{"compound": "clean Mo(110)", "system": "Si atom (in SiH; bonded to H, and to 3 Mo of the surface; one of 2 alike) of the adsorbed product of the step Si2H6 → SiH3* + SiH3*, coverage 0.89 per nm²", "method": "RPBE ΔSCF on r2SCAN+rVV10 geometries", "remark": "its lab check passed, but had no case like this; the product may have lower forms", "Si 2p3/2 XPS peak position on a Fermi-referenced binding-energy scale calibrated with one measured line [eV]": 99.81}
{"compound": "self-trapped holes (peroxide, charge state +2) in amorphous In-Zn-O (In:Zn = 1:2)", "system": "on atoms within a few Å of an O site at the top of the valence band, originally bonded to Zn at 1.99 Å, In at 2.12 Å, In at 2.41 Å, Zn at 2.49 Å", "method": "HISS", "remark": "a learned potential made the glass; not checked against measurements, and a related check on crystals missed; a single hole may be bound too weakly; one site in one model; includes a lasting rearrangement of the glass; a lower form of another sort isn't counted", "U_eff [eV]": -0.98}